Computed values

1. CoKO2 (space group Cmme): DFT (PBEsol) largest atomic spin magnetic moment 2.526 μ_B
2. AgNa7Ni5O10 (space group Cm): PBE+U largest atomic spin magnetic moment 1.730 μ_B
3. Cl2CoF2Fe (space group Cmmm): rSCAN largest atomic spin magnetic moment 3.626 μ_B
4. Eu3Pd5Si (space group Imma): PBE+U largest atomic spin magnetic moment 6.740 μ_B